Simulation summary

According to PBEsol, NbNS (space group P2<sub>1</sub>/c) has a density of states N(E) averaged over approximately E<sub>F</sub> ± 0.4 eV of 0.352 states/eV per atom.
According to PBEsol, Sr3NbSn2O9 (space group P-3m1) (on the lattice of Ba3NbSn2O9) has a density of states N(E) averaged over approximately E<sub>F</sub> ± 0.4 eV of 0.222 states/eV per atom.
According to LDA, ScYB<sub>4</sub> (space group Pmmm) (1 + 1 superlattice) has a density of states N(E) averaged over approximately E<sub>F</sub> ± 0.4 eV of 0.333 states/eV per atom.
According to PBEsol, VP (vanadium phosphide) (space group P-6m2) has a density of states N(E) averaged over approximately E<sub>F</sub> ± 0.4 eV of 0.440 states/eV per atom, a free-carrier plasma energy averaged over all directions of 2.447 eV, a basal-plane Drude plasma energy ħω_p of 1.948 eV, a Drude plasma energy ħω_p along the c axis of 3.221 eV, a ρ<sub>0λ</sub> averaged over transport directions of 28.36 10⁻¹⁶ Ω m² and a basal-plane ρλ of 37.81 10⁻¹⁶ Ω m².
At the PBEsol level, NbTaTiC<sub>3</sub> (space group P4mm) shows a density of states N(E) averaged over approximately E<sub>F</sub> ± 0.4 eV of 0.312 states/eV per atom, a Hill-averaged shear modulus G<sub>H</sub> of 216.5 GPa, an E<sub>VRH</sub> of 527.2 GPa, an elastic constant C<sub>11</sub> of 595.3 GPa, an elastic constant C<sub>12</sub> of 220.9 GPa and an elastic constant C<sub>13</sub> of 120.2 GPa.
According to r2SCAN+SOC, Rh<sub>2</sub>RuCuZr<sub>8</sub> (space group I4/mmm) has a density of states N(E) averaged over approximately E<sub>F</sub> ± 0.4 eV of 0.738 states/eV per atom.
According to HISS, In<sub>2</sub>Au<sub>3</sub>AgPd<sub>6</sub> (space group Cm) has a density of states N(E) averaged over approximately E<sub>F</sub> ± 0.4 eV of 0.193 states/eV per atom.
According to r²SCAN, Bi<sub>2</sub>Au<sub>6</sub>In<sub>3</sub>Sb (space group P1) has a density of states N(E) averaged over approximately E<sub>F</sub> ± 0.4 eV of 0.366 states/eV per atom and an ω<sub>max</sub>(Γ) of the simulation cell of 130.2 cm⁻¹.
According to AM05, SnGe<sub>4</sub>Se<sub>6</sub> (space group C2/m) has a density of states N(E) averaged over approximately E<sub>F</sub> ± 0.4 eV of 0.309 states/eV per atom.
At the HSEsol level, Al<sub>3</sub>Zr<sub>5</sub>HfN<sub>3</sub> (space group Cm) shows a density of states N(E) averaged over approximately E<sub>F</sub> ± 0.4 eV of 0.308 states/eV per atom.
According to LDA, Ba<sub>2</sub>Sb (space group I4/mmm) (remark: doubtful) has a density of states N(E) averaged over approximately E<sub>F</sub> ± 0.4 eV of 0.664 states/eV per atom.
According to rev-vdW-DF2, TaPt2S3TeSe2 (space group Cm) has a density of states N(E) averaged over approximately E<sub>F</sub> ± 0.4 eV of 0.379 states/eV per atom.
According to PBEsol, Ti6TaAlC4 (space group P-6m2) has a density of states N(E) averaged over approximately E<sub>F</sub> ± 0.4 eV of 0.466 states/eV per atom.
At the PBEsol level, ordered WSi<sub>0.25</sub>Ge<sub>1.75</sub> (space group Imm2) shows a density of states N(E) averaged over approximately E<sub>F</sub> ± 0.4 eV of 0.255 states/eV per atom, a Hill-averaged shear modulus G<sub>H</sub> of 152.5 GPa, an E<sub>VRH</sub> of 363.4 GPa, an ω<sub>max</sub>(Γ) of the simulation cell of 345.7 cm⁻¹, a mixing energy relative to WSi<sub>2</sub> and WGe<sub>2</sub> in the I4/mmm structure of 9.535 meV/atom and a Poisson's ratio (Hill) of 0.191.
At the vdW-DF3-opt2 level, PdNiRh<sub>4</sub>La<sub>2</sub>B<sub>2</sub> (space group I4/mmm) shows a density of states N(E) averaged over approximately E<sub>F</sub> ± 0.4 eV of 0.245 states/eV per atom.
According to v2-sregTM, Sn<sub>7</sub>Ge<sub>4</sub>Si (space group P3m1) has a density of states N(E) averaged over approximately E<sub>F</sub> ± 0.4 eV of 0.109 states/eV per atom.
At the AM05 level, BiCd<sub>2</sub>Ag<sub>3</sub>O<sub>6</sub> (space group C2/m) (-1% biaxial strain in the (010) plane) shows a density of states N(E) averaged over approximately E<sub>F</sub> ± 0.4 eV of 0.234 states/eV per atom.
At the MGGAC level, Zn<sub>3</sub>Sc<sub>6</sub>CdMg<sub>2</sub> (space group Cmmm) shows a density of states N(E) averaged over approximately E<sub>F</sub> ± 0.4 eV of 0.733 states/eV per atom.
According to SG4, GaAu<sub>2</sub>Mg<sub>2</sub> (space group C2/m) has a density of states N(E) averaged over approximately E<sub>F</sub> ± 0.4 eV of 0.283 states/eV per atom.
At the PBEsol level, IrRhPt10 (space group I4/mmm) shows a density of states N(E) averaged over approximately E<sub>F</sub> ± 0.4 eV of 1.462 states/eV per atom.
According to HSE06, La<sub>6</sub>Sb<sub>2</sub>BiAs<sub>3</sub> (space group C2) has a density of states N(E) averaged over approximately E<sub>F</sub> ± 0.4 eV of 0.091 states/eV per atom and a mixing energy relative to La<sub>3</sub>SbAs<sub>2</sub> and La<sub>3</sub>SbBi<sub>2</sub> in the Immm structure of 10.88 meV/atom.
According to HSE06, BiYLa (space group P4/nmm) has a density of states N(E) averaged over approximately E<sub>F</sub> ± 0.4 eV of 0.662 states/eV per atom.
At the r²SCAN level, AlB2-type titanium diboride shows a density of states N(E) averaged over approximately E<sub>F</sub> ± 0.4 eV of 0.135 states/eV per atom, a free-carrier plasma energy averaged over all directions of 3.705 eV, a basal-plane Drude plasma energy ħω_p of 3.797 eV, a ρ<sub>0λ</sub> averaged over transport directions of 22.78 10⁻¹⁶ Ω m², a basal-plane ρλ of 20.93 10⁻¹⁶ Ω m² and a ρ<sub>0</sub> × λ (∥ c) of 27.70 10⁻¹⁶ Ω m².
At the r2SCAN+rVV10 level, NbBaP<sub>2</sub>O<sub>8</sub> (space group C2/m) (remark: doubtful: a missing or small moment may come from starting with too little spin, or none) shows a density of states N(E) averaged over approximately E<sub>F</sub> ± 0.4 eV of 0.432 states/eV per atom.
According to HSE06, InPd<sub>2</sub> (space group P-1) has a density of states N(E) averaged over approximately E<sub>F</sub> ± 0.4 eV of 0.250 states/eV per atom.
According to r²SCAN, CrC<sub>4</sub> (space group P4/mnc) has a density of states N(E) averaged over approximately E<sub>F</sub> ± 0.4 eV of 0.305 states/eV per atom, a spin polarization near the Fermi level of 47.91 %, an ω<sub>max</sub>(Γ) of the simulation cell of 1459 cm⁻¹ and a maximum spin magnetic moment on a single atom of 2.818 Bohr magnetons.
According to r²SCAN, TaNb3Ni2 (space group Amm2) has a density of states N(E) averaged over approximately E<sub>F</sub> ± 0.4 eV of 0.835 states/eV per atom, an ω<sub>max</sub>(Γ) of the simulation cell of 255.4 cm⁻¹ and a mixing energy relative to Ta<sub>2</sub>Ni and Nb<sub>2</sub>Ni in the Fmmm structure of -0.178 meV/atom.
At the OFR2 level, FeSr<sub>2</sub>BaO<sub>5</sub> (space group Immm) shows a density of states N(E) averaged over approximately E<sub>F</sub> ± 0.4 eV of 0.287 states/eV per atom and a spin polarization near the Fermi level of -68.69 %.
According to HSE12s, GaIn<sub>3</sub>N<sub>2</sub>SbAs (space group Cm) has a density of states N(E) averaged over approximately E<sub>F</sub> ± 0.4 eV of 0.067 states/eV per atom and a mixing energy relative to In<sub>3</sub>GaN<sub>2</sub>As<sub>2</sub> and In<sub>3</sub>GaN<sub>2</sub>Sb<sub>2</sub> in the Cm structure of -3.753 meV/atom.
According to LDA, Rh3Al (space group P4/mbm) (on the lattice of Pd3Al) has a density of states N(E) averaged over approximately E<sub>F</sub> ± 0.4 eV of 0.989 states/eV per atom.
At the r2SCAN+rVV10 level, NbSnS4 (space group P2/m) shows a density of states N(E) averaged over approximately E<sub>F</sub> ± 0.4 eV of 0.356 states/eV per atom.
At the PBEsol level, AlGa<sub>2</sub>Ba<sub>2</sub>Si (space group P-4m2) shows a density of states N(E) averaged over approximately E<sub>F</sub> ± 0.4 eV of 0.468 states/eV per atom, an ω<sub>max</sub>(Γ) of the simulation cell of 264.2 cm⁻¹ and a mixing energy relative to BaGaAl and BaGaSi in the P4/nmm structure of 12.51 meV/atom.